First-principles data

| Formula | Symmetry | Case | Method | Result |
|---|---|---|---|---|
| Co3Nb(0001) slab | R-3m, #166 | 8.2 Å slab | r2SCAN meta-GGA | E_surf 2.28 J m-2 |
| Ni3Si | P63/mmc, #194 | aluminum-for-nickel substitution, on 1 of 18 sublattice sites | PBEsol+DMFT | largest local d moment surviving at long times in the paramagnet 0.068 Bohr magnetons; maximum short-time (τ = 0) d-shell moment 0.997 Bohr magnetons |